Calculated properties

Ra2AgAu [Amm2]
functional: linear response in PBEsol
λ<sub>ep</sub>: 0.30